Computed values

* α-Al2O3 in R-3c, Si on Al's site next to Zr on Al's site, in its lowest form at each charge: hybrid DFT (HSE06) (remark: the pair may not be bound; not checked against measurements) lowest of the three principal elastic dipole components, charge +2, Fermi level pinned to the VBM (positive = lattice dilation) 9.0 eV, median eigenvalue of Pij for q = +2 and EF = Ev (positive = lattice expansion) 9.3 eV, highest elastic dipole principal value for the defect with charge +2, Fermi level at the top of the valence band (expansion positive) 21.0 eV
* polar orthorhombic hafnium oxide in Pca2_1, Sc_Hf-Ta_Hf, ground-state structure at each charge state q: DFT (r2SCAN) (remark: not checked against measurements) P_min (q = 0), lowest principal value of the elastic dipole tensor Pij (P > 0 for expansion) -4.8 eV, middle principal value of the elastic dipole tensor Pij at q = 0 (positive = expands the crystal) -4.0 eV, largest principal value of the elastic dipole tensor in charge state 0 (positive for lattice expansion) -2.7 eV
* α-quartz germanium dioxide, Al_i, ground-state configuration along the migration path: DFT (PBEsol) (remark: a rival form or path lies close; not checked against measurements) lowest of the three principal elastic dipole components, charge +3, Fermi level pinned to the VBM (positive = lattice dilation) -1.2 eV, median eigenvalue of Pij for q = +3 and EF = Ev (positive = lattice expansion) -0.1 eV, highest elastic dipole principal value for the defect with charge +3, Fermi level at the top of the valence band (expansion positive) 3.1 eV
* 4H-silicon carbide in P6_3mc, Al_Si-C_Si, ground-state structure at each charge state q: DFT (r2SCAN) (remark: not checked against measurements) lowest of the three principal elastic dipole components, charge -1, Fermi level pinned to the VBM (positive = lattice dilation) -10.9 eV, median eigenvalue of Pij for q = -1 and EF = Ev (positive = lattice expansion) -8.7 eV, highest elastic dipole principal value for the defect with charge -1, Fermi level at the top of the valence band (expansion positive) -6.5 eV
* cubic boron nitride, Sb_i, ground-state configuration along the migration path: DFT (r2SCAN) (remark: depends on the cell's size; a rival form or path lies close; not checked against measurements) lowest of the three principal elastic dipole components, charge +3, Fermi level pinned to the VBM (positive = lattice dilation) 53.7 eV, median eigenvalue of Pij for q = +3 and EF = Ev (positive = lattice expansion) 63.9 eV, highest elastic dipole principal value for the defect with charge +3, Fermi level at the top of the valence band (expansion positive) 63.9 eV
* aluminum nitride, Ga_Al-N_i, ground-state structure at each charge state q: hybrid DFT (HSE06) (remark: not checked against measurements) lowest of the three principal elastic dipole components, charge +1, Fermi level pinned to the VBM (positive = lattice dilation) 11.5 eV, median eigenvalue of Pij for q = +1 and EF = Ev (positive = lattice expansion) 15.5 eV, highest elastic dipole principal value for the defect with charge +1, Fermi level at the top of the valence band (expansion positive) 25.4 eV
* bromellite (beryllium oxide), V_Be-V_Be, ground-state structure at each charge state q: DD-r2SCAN (remark: not checked against measurements) P_min (q = 0), lowest principal value of the elastic dipole tensor Pij (P > 0 for expansion) 1.3 eV, middle principal value of the elastic dipole tensor Pij at q = 0 (positive = expands the crystal) 8.0 eV, largest principal value of the elastic dipole tensor in charge state 0 (positive for lattice expansion) 12.5 eV
* zinc oxide, Ag_Zn-N_O, ground-state structure at each charge state q: DD-r2SCAN (remark: not checked against measurements) lowest of the three principal elastic dipole components, charge -1, Fermi level pinned to the VBM (positive = lattice dilation) 6.1 eV, median eigenvalue of Pij for q = -1 and EF = Ev (positive = lattice expansion) 8.5 eV, highest elastic dipole principal value for the defect with charge -1, Fermi level at the top of the valence band (expansion positive) 8.5 eV
* alpha-quartz SiO2 in P3221, Hf on Si's site next to P on Si's site, in its lowest form at each charge: DFT (r2SCAN) (remark: not checked against measurements) lowest of the three principal elastic dipole components, charge +1, Fermi level pinned to the VBM (positive = lattice dilation) -3.4 eV, median eigenvalue of Pij for q = +1 and EF = Ev (positive = lattice expansion) 3.6 eV, highest elastic dipole principal value for the defect with charge +1, Fermi level at the top of the valence band (expansion positive) 8.8 eV
* Si2N2O in Cmc21, interstitial Fe, in the lowest form on its migration path: DFT (PBEsol) (remark: the supercell may bias an open shell's anisotropy; not checked against measurements) lowest of the three principal elastic dipole components, charge +2, Fermi level pinned to the VBM (positive = lattice dilation) -13.8 eV, median eigenvalue of Pij for q = +2 and EF = Ev (positive = lattice expansion) -11.7 eV, highest elastic dipole principal value for the defect with charge +2, Fermi level at the top of the valence band (expansion positive) -8.1 eV
* monoclinic ZrO2 in P21/c, Nb on Zr's site next to Y on Zr's site, in its lowest form at each charge: DD-r2SCAN (remark: the supercell may bias an open shell's anisotropy; not checked against measurements) lowest of the three principal elastic dipole components, charge -1, Fermi level pinned to the VBM (positive = lattice dilation) 3.1 eV, median eigenvalue of Pij for q = -1 and EF = Ev (positive = lattice expansion) 5.1 eV, highest elastic dipole principal value for the defect with charge -1, Fermi level at the top of the valence band (expansion positive) 9.0 eV
* germanium, Si_Ge-O_i, ground-state structure at each charge state q: DFT (r2SCAN) P_min (q = 0), lowest principal value of the elastic dipole tensor Pij (P > 0 for expansion) 0.7 eV, middle principal value of the elastic dipole tensor Pij at q = 0 (positive = expands the crystal) 1.0 eV, largest principal value of the elastic dipole tensor in charge state 0 (positive for lattice expansion) 13.2 eV
* C-type scandium oxide, Zr_Sc-V_O, ground-state structure at each charge state q: DD-r2SCAN (remark: not checked against measurements) lowest of the three principal elastic dipole components, charge -1, Fermi level pinned to the VBM (positive = lattice dilation) 3.0 eV, median eigenvalue of Pij for q = -1 and EF = Ev (positive = lattice expansion) 3.8 eV, highest elastic dipole principal value for the defect with charge -1, Fermi level at the top of the valence band (expansion positive) 7.5 eV
* monoclinic gallium oxide, Be_Ga-Fe_Ga, ground-state structure at each charge state q: DD-r2SCAN (remark: the supercell may bias an open shell's anisotropy; not checked against measurements) lowest of the three principal elastic dipole components, charge +1, Fermi level pinned to the VBM (positive = lattice dilation) -15.3 eV, median eigenvalue of Pij for q = +1 and EF = Ev (positive = lattice expansion) -11.8 eV, highest elastic dipole principal value for the defect with charge +1, Fermi level at the top of the valence band (expansion positive) -1.6 eV
* rhombohedral LaAlO3 in R-3c, Sr on La's site next to interstitial H, in its lowest form at each charge: DD-r2SCAN (remark: rough, as the host's stress is far from linear; the supercell may bias an open shell's anisotropy; depends on the cell's size; not checked against measurements) lowest of the three principal elastic dipole components, charge +1, Fermi level pinned to the VBM (positive = lattice dilation) -2.1 eV, median eigenvalue of Pij for q = +1 and EF = Ev (positive = lattice expansion) 6.8 eV, highest elastic dipole principal value for the defect with charge +1, Fermi level at the top of the valence band (expansion positive) 12.1 eV
* beta-silicon nitride, Ge_Si-V_N, ground-state structure at each charge state q: DD-r2SCAN (remark: not checked against measurements) lowest of the three principal elastic dipole components, charge +1, Fermi level pinned to the VBM (positive = lattice dilation) -9.0 eV, median eigenvalue of Pij for q = +1 and EF = Ev (positive = lattice expansion) 0.9 eV, highest elastic dipole principal value for the defect with charge +1, Fermi level at the top of the valence band (expansion positive) 15.6 eV
* cubic yttrium oxide in Ia-3, N_O-N_O, ground-state structure at each charge state q: DFT (r2SCAN) (remark: depends on the cell's size; not checked against measurements) lowest of the three principal elastic dipole components, charge +4, Fermi level pinned to the VBM (positive = lattice dilation) 7.5 eV, median eigenvalue of Pij for q = +4 and EF = Ev (positive = lattice expansion) 14.0 eV, highest elastic dipole principal value for the defect with charge +4, Fermi level at the top of the valence band (expansion positive) 19.1 eV
* ordered Hf0.5Zr0.5O2 in Pc, La_Zr-Sr_Hf, chemically ordered alloy, most stable configuration at every charge state: hybrid DFT (HSE06) (remark: the supercell may bias an open shell's anisotropy; not checked against measurements) P_min (q = 0), lowest principal value of the elastic dipole tensor Pij (P > 0 for expansion) 27.0 eV, middle principal value of the elastic dipole tensor Pij at q = 0 (positive = expands the crystal) 41.6 eV, largest principal value of the elastic dipole tensor in charge state 0 (positive for lattice expansion) 48.3 eV
* silicon, S_Si-H_i, ground-state structure at each charge state q: DD-r2SCAN lowest of the three principal elastic dipole components, charge +1, Fermi level pinned to the VBM (positive = lattice dilation) 1.0 eV, median eigenvalue of Pij for q = +1 and EF = Ev (positive = lattice expansion) 1.0 eV, highest elastic dipole principal value for the defect with charge +1, Fermi level at the top of the valence band (expansion positive) 7.6 eV
* ZrSiO4 in I41/amd, interstitial Pt, in the lowest form on its migration path: hybrid DFT (HSE06) (remark: a rival form or path lies close; not checked against measurements) P_min (q = 0), lowest principal value of the elastic dipole tensor Pij (P > 0 for expansion) 11.9 eV, middle principal value of the elastic dipole tensor Pij at q = 0 (positive = expands the crystal) 16.5 eV, largest principal value of the elastic dipole tensor in charge state 0 (positive for lattice expansion) 21.4 eV
* gallium arsenide, Si_Ga-V_As, ground-state structure at each charge state q: DFT (r2SCAN) P_min (q = 0), lowest principal value of the elastic dipole tensor Pij (P > 0 for expansion) -17.2 eV, middle principal value of the elastic dipole tensor Pij at q = 0 (positive = expands the crystal) -6.5 eV, largest principal value of the elastic dipole tensor in charge state 0 (positive for lattice expansion) 0.8 eV
* zinc-blende Si0.5Ge0.5, Sn_Ge-V_Si, chemically ordered alloy, most stable configuration at every charge state: hybrid DFT (HSE06) (remark: the spin is unsure; not checked against measurements) P_min (q = 0), lowest principal value of the elastic dipole tensor Pij (P > 0 for expansion) -15.9 eV, middle principal value of the elastic dipole tensor Pij at q = 0 (positive = expands the crystal) 0.0 eV, largest principal value of the elastic dipole tensor in charge state 0 (positive for lattice expansion) 0.0 eV
* cubic boron arsenide in F-43m, As_B-As_B, ground-state structure at each charge state q: hybrid DFT (HSE06) (remark: the spin is unsure; the pair may not be bound; not checked against measurements) lowest of the three principal elastic dipole components, charge +2, Fermi level pinned to the VBM (positive = lattice dilation) 27.6 eV, median eigenvalue of Pij for q = +2 and EF = Ev (positive = lattice expansion) 30.3 eV, highest elastic dipole principal value for the defect with charge +2, Fermi level at the top of the valence band (expansion positive) 37.0 eV